First-principles data

ωB97X-D3(BJ) run on gaseous MnOF2, name: difluorooxomanganese finished: Hirshfeld charge on Mn = 0.71 e, Hirshfeld charge on O = -0.23 e, Hirshfeld net atomic charge on each fluorine = -0.24 e, net Hirshfeld spin population at the Mn site = 2.94, net Hirshfeld spin population at the O site = -0.11, Hirshfeld atomic spin population of each F = 0.09
ωB97X-D3(BJ) run on gaseous MnCp(OH), name: (cyclopentadienyl)(hydroxo)manganese finished: Hirshfeld charge on Mn = 0.45 e, total Hirshfeld charge of the cyclopentadienyl group = -0.14 e, q_Hirshfeld(OH) = -0.31 e, net Hirshfeld spin population at the Mn site = 4.60, total Hirshfeld spin population of the C5H5 fragment = 0.25, Hirshfeld spin population on the hydroxo ligand = 0.15
ωB97X-D3(BJ) run on gaseous MnBr(CO)3⁺, sextet, cation of: bromotricarbonylmanganese finished: Hirshfeld charge on Mn = 0.41 e, Hirshfeld charge on Br = -0.17 e, Hirshfeld charge on each CO ligand = 0.25 e, net Hirshfeld spin population at the Mn site = 4.53, net Hirshfeld spin population at the Br site = 0.23, spin population per CO ligand (Hirshfeld) = 0.08
ωB97X-D3(BJ) run on gaseous MnI(CO)5⁻, doublet, anion of: pentacarbonyliodomanganese finished: Hirshfeld charge on Mn = -0.12 e, Hirshfeld charge on I = -0.52 e, least positive Hirshfeld partial charge among the CO ligands = -0.14 e, most positive stockholder (Hirshfeld) charge on a single carbon monoxide ligand = -0.06 e, net Hirshfeld spin population at the Mn site = 0.51, net Hirshfeld spin population at the I site = 0.27
ωB97X-D3(BJ) run on gaseous MnOCl, name: chlorooxomanganese finished: Hirshfeld charge on Mn = 0.59 e, Hirshfeld charge on O = -0.30 e, Hirshfeld charge on Cl = -0.29 e, net Hirshfeld spin population at the Mn site = 4.59, net Hirshfeld spin population at the O site = -0.69, net Hirshfeld spin population at the Cl site = 0.11
ωB97X-D3(BJ) run on gaseous MnMe⁺, sextet, cation of: methylmanganese finished: Hirshfeld charge on Mn = 0.97 e, Hirshfeld charge of the methyl ligand = 0.03 e, net Hirshfeld spin population at the Mn site = 4.97, Hirshfeld spin on the Me ligand = 0.03
ωB97X-D3(BJ) run on gaseous MnF2, name: manganese difluoride finished: Hirshfeld charge on Mn = 0.69 e, Hirshfeld net atomic charge on each fluorine = -0.35 e, net Hirshfeld spin population at the Mn site = 4.78, Hirshfeld atomic spin population of each F = 0.11
ωB97X-D3(BJ) run on gaseous Mn(OAc)2⁻, septet, anion of: bis(acetato)manganese (remark: a ground state's spin is unsure) finished: Hirshfeld charge on Mn = 0.03 e, Hirshfeld charge on each acetato ligand = -0.51 e, net Hirshfeld spin population at the Mn site = 5.67, Hirshfeld spin population on each acetato ligand = 0.17
ωB97X-D3(BJ) run on gaseous Mn(MeCp)(CO)2⁻, doublet, anion of: dicarbonyl(methylcyclopentadienyl)manganese finished: Hirshfeld charge on Mn = -0.03 e, Hirshfeld charge of the methylcyclopentadienyl group = -0.32 e, Hirshfeld charge on each CO ligand = -0.32 e, net Hirshfeld spin population at the Mn site = 1.30, Hirshfeld spin population on the MeCp ligand = 0.05, spin population per CO ligand (Hirshfeld) = -0.18
ωB97X-D3(BJ) run on gaseous MnBr(CO)5, name: bromopentacarbonylmanganese finished: Hirshfeld charge on Mn = -0.05 e, Hirshfeld charge on Br = -0.25 e, least positive Hirshfeld partial charge among the CO ligands = 0.01 e, most positive stockholder (Hirshfeld) charge on a single carbon monoxide ligand = 0.07 e
ωB97X-D3(BJ) run on gaseous MnF2⁻, quintet, anion of: manganese difluoride finished: Hirshfeld charge on Mn = -0.15 e, Hirshfeld net atomic charge on each fluorine = -0.43 e, net Hirshfeld spin population at the Mn site = 3.89, Hirshfeld atomic spin population of each F = 0.06
ωB97X-D3(BJ) run on gaseous MnCl⁺, sextet, cation of: manganese monochloride finished: Hirshfeld charge on Mn = 1.07 e, Hirshfeld charge on Cl = -0.07 e, net Hirshfeld spin population at the Mn site = 4.79, net Hirshfeld spin population at the Cl site = 0.21
ωB97X-D3(BJ) run on gaseous MnH(CO)2⁺, sextet, cation of: dicarbonylhydridomanganese finished: Hirshfeld charge on Mn = 0.59 e, Hirshfeld charge on H = -0.12 e, Hirshfeld charge on each CO ligand = 0.27 e, net Hirshfeld spin population at the Mn site = 4.80, net Hirshfeld spin population at the H site = 0.04, spin population per CO ligand (Hirshfeld) = 0.08
ωB97X-D3(BJ) run on gaseous MnO(OH)⁻, sextet, anion of: hydroxooxomanganese finished: Hirshfeld charge on Mn = 0.14 e, q_Hirshfeld(terminal O on central Mn) = -0.71 e, q_Hirshfeld(OH) = -0.44 e, net Hirshfeld spin population at the Mn site = 4.69, net Hirshfeld spin population at the lone O ligand of the central Mn = 0.20, Hirshfeld spin population on the hydroxo ligand = 0.10
ωB97X-D3(BJ) run on gaseous MnCl(CO)3⁺, sextet, cation of: tricarbonylchloromanganese finished: Hirshfeld charge on Mn = 0.44 e, Hirshfeld charge on Cl = -0.21 e, Hirshfeld charge on each CO ligand = 0.26 e, net Hirshfeld spin population at the Mn site = 4.54, net Hirshfeld spin population at the Cl site = 0.22, spin population per CO ligand (Hirshfeld) = 0.08
ωB97X-D3(BJ) run on gaseous Mn(OH)2⁺, quintet, cation of: dihydroxomanganese finished: Hirshfeld charge on Mn = 1.00 e, Hirshfeld partial charge of each hydroxide ligand = 0.00 e, net Hirshfeld spin population at the Mn site = 3.85, spin population on each coordinated hydroxide from Hirshfeld analysis = 0.08